First-principles data

- Bi$_6$Y$_5$Ca [C2/m]: r2SCAN+rVV10 product of resistivity and electron mean free path along the least favourable axis 45.4 ×10⁻¹⁶ Ω m²